DFT results

[r²SCAN] Zr₂Cu₃AgSn₄ in C222: average volume per atom = 19.7 A^3/atom
[MACE-MPA-0 (machine-learned potential)] Mn4OsGe in Cmmm: average volume per atom = 12.1 A^3/atom
[WC] AuGaOS in P2₁/c (remark: doubtful: it includes the strain energy of another functional's geometry): enthalpy of formation = -0.84 eV/atom
[HSE] GaAl4AsSb4 in Imm2, at 2 GPa: computed direct gap E_g,dir = 1.399 eV